DFT results

crystal	symmetry	system	theory	remark	result
α-cristobalite SiO2(101) with 4.9 single silanols per nm²	-	surface O atom (bonded to Si, and to Hf of the adsorbate; 0.2 Å below the adsorbate-free surface's top heavy atom) beside the adsorbed product of the step O-H* + HfCp(NMe2)3 → O-Hf(C5H5)(NMe2)2* + HNMe2, coverage 0.61 per nm²	r2SCAN on r2SCAN+rVV10 geometries	the product may have lower forms	Bader atomic charge q(O) in the electronic ground state -1.48 e; final-state Bader charge of O, including the core-hole charge -0.84 e
bare amorphous InGaZnO4 substrate	-	O atom (bonded to Ru, and to Ga of the surface) of intact adsorbed RuO4, coverage 0.86 per nm²	r2SCAN on r2SCAN+rVV10 geometries	one small patch, and a learned potential made the glass	Bader atomic charge q(O) in the electronic ground state -0.67 e
OH/H-terminated Si(100)-(2×1) (one of each per dimer, all OH on the same side of the dimer row)	-	O atom (in C5H2F6O2; bonded to C, and to Si of the surface; accepting an H bond from O) of reacted hexafluoroacetylacetone (enol) (inserted into a surface Si-Si bond), coverage 0.85 per nm²	r2SCAN on r2SCAN+rVV10 geometries	other products may be lower	Bader atomic charge q(O) in the electronic ground state -1.39 e; final-state Bader charge of O, including the core-hole charge -0.82 e; number of electrons gained by the adsorbate on core-hole formation from Bader analysis, which overestimates the charge transfer 0.28
bare AlN(10-10) surface	-	O atom (in C3H7O; bonded to C, and to Al of the surface) of reacted iPrOH (split into C3H7O (on Al) and H (on N)), coverage 1.08 per nm²	r2SCAN on r2SCAN+rVV10 geometries	other products may be lower	Bader atomic charge q(O) in the electronic ground state -1.41 e; final-state Bader charge of O, including the core-hole charge -0.79 e; number of electrons gained by the adsorbate on core-hole formation from Bader analysis, which overestimates the charge transfer 0.15
hydroxylated m-HfO2(001) slab with 7.6 bridge-bonded OH per nm² of surface	-	surface O atom (bonded to H and 2 Hf, and to Hf of the adsorbate; 0.1 Å above the adsorbate-free surface's top heavy atom) beside the adsorbed product of the step O-H* + HfCl4 → O-HfCl3* + HCl, coverage 0.95 per nm²	r2SCAN on r2SCAN+rVV10 geometries	the product may have lower forms	Bader atomic charge q(O) in the electronic ground state -1.34 e; final-state Bader charge of O, including the core-hole charge -1.01 e
tetragonal SrTiO3	I4/mcm	Zn on Ti's site, charge -2, atom: O with 1 Ti at 1.83 Å, 1 Zn at 2.05 Å and 4 Sr at 2.59 to 2.88 Å, 2.0 Å from the defect	r2SCAN	-	ground-state q_Bader(O) -1.29 e; change in O Bader charge relative to the perfect crystal 0.02 e
hafnium zirconate	Pc, No. 7	defect pair of F incorporated on the O sublattice and the Zr vacancy (FO–VZr), polar orthorhombic phase, Hf and Zr in alternate (001) planes, charge -3, on the O site with 2 Zr at 2.04 to 2.16 Å and 1 Hf at 2.13 Å, atom: O with 2 Hf at 2.06 to 2.08 Å and 1 Zr at 2.12 Å, 2.3 Å from the defect	r2SCAN	-	ground-state q_Bader(O) -1.26 e; change in O Bader charge relative to the perfect crystal 0.08 e
alpha-aluminum(III) oxide	R-3c, No. 167	H at an interstitial site (H_i), charge +1, atom: O with 1 H at 1.00 Å and 4 Al at 1.93 to 2.19 Å, 1.0 Å from the defect	r2SCAN	-	ground-state q_Bader(O) -1.58 e; change in O Bader charge relative to the perfect crystal 0.09 e